| Crystal | System | Theory | Remark | Result |
|---|---|---|---|---|
| a-SiO2 with a surface OH coverage of 4.1 per nm² | reaction [C6H14Si]H* + RuO4 → [C6H14Si]ORuO2(OH)* at a full inhibitor layer of butyl(dimethylamino)dimethylsilane (bound by SiMe2(nBu)(NMe2) + H* → SiC6H15* + C2H7N; 2.1 per nm²), 1.45 nm² cell, gas at 10 Pa | transition-state theory on rev-vdW-DF2//r2SCAN+rVV10 | not checked against measurements; one patch of a glass that a learned potential made; the product can fall back, so it assumes a further step that takes 1 s; the slab has a lower form; with estimated vibrations | log10 of the site-normalised net rate (s⁻¹) at 150 °C, parallel reactions not considered -4.3; log10 of the site-normalised net rate (s⁻¹) at 250 °C, parallel reactions not considered -4.2; log10 of the site-normalised net rate (s⁻¹) at 350 °C, parallel reactions not considered -5.4 |
| amorphous Si3N4 with 4.3 NH2 and 4.3 NH per nm² | reaction [C3H4F3S]* + MoCl5 → Cl* + [C3H4F3S]MoCl4 at a full inhibitor layer of CF3C2H4SH (bound by CF3C2H4SH + NH2* → C3H4SF3* + NH3; 3.4 per nm²), 1.16 nm² cell, gas at 10 Pa | transition-state theory on rev-vdW-DF2//r2SCAN+rVV10 | not checked against measurements; an unconfirmed saddle; its edge-sharing tetrahedra may be unusually reactive; one patch of a glass that a learned potential made; the separated products may be too high; the slab has a lower form; with estimated vibrations | log10 of the site-normalised net rate (s⁻¹) at 250 °C, parallel reactions not considered -10.5; log10 of the site-normalised net rate (s⁻¹) at 400 °C, parallel reactions not considered -8.6; log10 of the site-normalised net rate (s⁻¹) at 550 °C, parallel reactions not considered -7.4 |
| a-Al2O3 with a surface OH coverage of 7.2 per nm² | reaction O-H* + MoCl5 → O-MoCl4* + HCl at a full inhibitor layer of CF3C2H4SH (bound by CF3C2H4SH + OH* → C3H4SF3* + H2O; 2.7 per nm²), less one molecule per cell,, 1.11 nm² cell, gas at 10 Pa | transition-state theory on rev-vdW-DF2//r2SCAN+rVV10 | not checked against measurements; an unconfirmed saddle; one patch of a glass that a learned potential made; the slab has a lower form; with estimated vibrations | log10 of the site-normalised net rate (s⁻¹) at 250 °C, parallel reactions not considered -1.6; log10 of the site-normalised net rate (s⁻¹) at 400 °C, parallel reactions not considered -1.2; log10 of the site-normalised net rate (s⁻¹) at 550 °C, parallel reactions not considered -1.4 |
| W(110) (clean surface) | reaction Ru(tmm)(CO)3 → Ru(tmm)(CO)2* + CO* (Ru(tmm)(CO)3 = tricarbonyl(trimethylenemethane)ruthenium) at a full inhibitor layer of butanethiol (bound by BuSH → C4H9* + S* + ½ H2; 2.7 per nm²), less one molecule per cell,, 1.48 nm² cell, gas at 10 Pa | transition-state theory on optB88-vdW//r2SCAN+rVV10 | not checked against measurements; an unconfirmed saddle; the inhibitors move aside, over an unknown barrier; the product can fall back, so it assumes a further step that takes 1 s; with estimated vibrations | log10 of the site-normalised net rate (s⁻¹) at 150 °C, parallel reactions not considered -2.2; log10 of the site-normalised net rate (s⁻¹) at 250 °C, parallel reactions not considered -1.9; log10 of the site-normalised net rate (s⁻¹) at 350 °C, parallel reactions not considered -1.7 |
| bare Ru(0001) | reaction [C2H5S]* + HfCl4 → Cl* + [C2H5S]HfCl3 at a full inhibitor layer of diethyl sulfide (bound by Et2S → C2H5S* + C2H5*; 2.5 per nm²), 1.57 nm² cell, gas at 10 Pa | transition-state theory on rev-vdW-DF2//r2SCAN+rVV10 | not checked against measurements; from a constrained structure, not a true saddle; the products lie above the transition state; the separated products may be too high; with estimated vibrations | log10 of the site-normalised net rate (s⁻¹) at 150 °C, parallel reactions not considered -10.5; log10 of the site-normalised net rate (s⁻¹) at 250 °C, parallel reactions not considered -6.7; log10 of the site-normalised net rate (s⁻¹) at 350 °C, parallel reactions not considered -5.6 |
| a-HfO2 with a surface OH coverage of 6.7 per nm² | reaction O-H* + Ru(dmpd)2 → O-Ru(dmpd)* + Hdmpd (Ru(dmpd)2 = bis(2,4-dimethylpentadienyl)ruthenium), 1.19 nm² cell, gas at 10 Pa | transition-state theory on HSE06-D3(BJ)//r2SCAN+rVV10 | r2SCAN+rVV10 missed its lab check on sticking probabilities; an approximate top, which may be no true saddle; one patch of a glass that a learned potential made; the saddle may be that of another motion | log10 of the site-normalised net rate (s⁻¹) at 150 °C, parallel reactions not considered -7.5; log10 of the site-normalised net rate (s⁻¹) at 250 °C, parallel reactions not considered -3.7; log10 of the site-normalised net rate (s⁻¹) at 350 °C, parallel reactions not considered -1.9; log10 of the site-normalised net rate (s⁻¹) at 450 °C, parallel reactions not considered -1.8 |